Formula	Symmetry	Theory	Shear modulus [GPa]	Young's modulus [GPa]	Poisson ratio	Density [g/cm³]	Hydrostatic bulk modulus [GPa]	Universal anisotropy index
Y3CoZn	P-1	r2SCAN	18.7	50.0	0.34	5.38	49.2	2.1
Ag1 Cu2 F5	Cmcm	r2SCAN	17.9	48.8	0.37	5.36	38.7	7.1